First-principles data

## Co1 S6 Ti3 (space group P-31c)
r2SCAN meta-GGA results
mean Bader basin volume (Co): 10.4 Å³
mean Bader basin volume (Ti): 8.9 Å³
mean Bader basin volume (S): 22.4 Å³

## O24 Sc7 V9 (space group P1)
r2SCAN+U results
mean Bader basin volume (Sc): 8.5 Å³
mean Bader basin volume (V): 8.4 Å³
mean Bader basin volume (O): 12.8 Å³

## Ac1 O8 Rb1 W2 (space group C2/m)
r2SCAN meta-GGA results
mean Bader basin volume (Rb): 24.9 Å³
mean Bader basin volume (Ac): 21.3 Å³
mean Bader basin volume (W): 9.1 Å³
mean Bader basin volume (O): 15.1 Å³

## C22H28MgN2O10 (space group P-1)
r2SCAN+rVV10 results
mean Bader basin volume (N): 14.4 Å³
mean Bader basin volume (H): 4.9 Å³
mean Bader basin volume (Mg): 4.8 Å³
mean Bader basin volume (C): 10.0 Å³
mean Bader basin volume (O): 17.1 Å³

## La3Rh4Sn4 (space group Immm)
r2SCAN meta-GGA results
mean Bader basin volume (La): 21.8 Å³
mean Bader basin volume (Rh): 23.5 Å³
mean Bader basin volume (Sn): 21.7 Å³

## La1 Se1 Sn1 (space group I4/mmm)
r2SCAN+rVV10 results
mean Bader basin volume (La): 22.3 Å³
mean Bader basin volume (Sn): 30.9 Å³
mean Bader basin volume (Se): 31.4 Å³

## Mg6 Sn1 Zn5 (space group Immm)
r2SCAN meta-GGA results
mean Bader basin volume (Mg): 6.9 Å³
mean Bader basin volume (Zn): 28.4 Å³
mean Bader basin volume (Sn): 37.4 Å³

## Cu2 Ni1 Pt8 (space group C2/m)
r2SCAN meta-GGA results
mean Bader basin volume (Ni): 9.9 Å³
mean Bader basin volume (Pt): 15.9 Å³
mean Bader basin volume (Cu): 10.2 Å³

## K2Pb3Cl8 (space group C2/m)
r2SCAN+rVV10 results
mean Bader basin volume (K): 21.8 Å³
mean Bader basin volume (Pb): 24.3 Å³
mean Bader basin volume (Cl): 35.9 Å³

## Na3 Pa1 Se6 Zr2 (space group P-1)
r2SCAN meta-GGA results
mean Bader basin volume (Na): 9.3 Å³
mean Bader basin volume (Pa): 21.2 Å³
mean Bader basin volume (Zr): 15.5 Å³
mean Bader basin volume (Se): 34.3 Å³

## F6 Ni1 Pu1 Tl1 (space group P-31c)
r2SCAN+U results
mean Bader basin volume (Tl): 32.2 Å³
mean Bader basin volume (Ni): 8.9 Å³
mean Bader basin volume (Pu): 20.0 Å³
mean Bader basin volume (F): 16.8 Å³

## C8H13N2O5P (space group Pc)
r2SCAN+rVV10 results
mean Bader basin volume (C): 8.7 Å³
mean Bader basin volume (H): 5.1 Å³
mean Bader basin volume (P): 3.5 Å³
mean Bader basin volume (O): 17.3 Å³
mean Bader basin volume (N): 11.5 Å³

## SrPd2S3 (space group P41212)
r2SCAN meta-GGA results
mean Bader basin volume (Sr): 21.4 Å³
mean Bader basin volume (Pd): 20.4 Å³
mean Bader basin volume (S): 25.4 Å³

## Hf1 Pd3 Zn2 (space group P-3m1)
r2SCAN meta-GGA results
mean Bader basin volume (Hf): 12.7 Å³
mean Bader basin volume (Pd): 18.3 Å³
mean Bader basin volume (Zn): 12.3 Å³

## Ba1 Na1 O4 V1 (space group Cmcm)
r2SCAN meta-GGA results
mean Bader basin volume (Na): 10.1 Å³
mean Bader basin volume (Ba): 24.8 Å³
mean Bader basin volume (V): 7.8 Å³
mean Bader basin volume (O): 19.2 Å³

## C13H21NO3 (space group P2_1)
r2SCAN+rVV10 results
mean Bader basin volume (C): 7.8 Å³
mean Bader basin volume (H): 6.7 Å³
mean Bader basin volume (O): 16.2 Å³
mean Bader basin volume (N): 11.5 Å³